r2SCAN on r2SCAN+rVV10 geometries predicts that a surface O atom (bonded to H and Si, and to Hf of the adsorbate; 3.4 Å below the adsorbate-free surface's top heavy atom) beside intact adsorbed HfCl4 on α-cristobalite SiO2(101) surface with 2.4 OSi(CH3)3 and 2.4 OH groups per nm² (at a coverage of 0.61/nm²) (remark: one of several forms of this termination) has a Bader atomic charge q(O) in the electronic ground state of -1.47 e and a Bader charge of O with the core hole (hole charge included) of -0.91 e.